First-principles data

Compound & Functional & Remark & r(Cu···I) of the scissile bond in the transition structure [angstrom] & q_ads(TS), net Bader charge [e] & ZPVE correction to the forward barrier height [eV] \\
\hline
reaction CuI* → Cu* + I* on Al/Cu-terminated η2-CuAl(001) (axes b < c < a) & rev-vdW-DF2 & the saddle has no imaginary mode on a rigid slab & 4.05 & -1.41 & -0.01 \\